RPBE ΔSCF on r2SCAN+rVV10 geometries predicts that a surface Ru atom (bonded to 9 Ru, and to O of the adsorbate; 0.1 Å above the adsorbate-free surface's top heavy atom; one of 3 alike) beside reacted N2O (split into N2 (on Ru) and O (on Ru)) on bare Ru(0001) surface (coverage 0.99 per nm²) (remark: other products may be lower) has a Ru 3d5/2 core-level binding energy (CLBE, Fermi-level reference, aligned to one measured peak) of 279.96 eV and a Ru 3d5/2 binding energy shift relative to the substrate peak of -0.03 eV.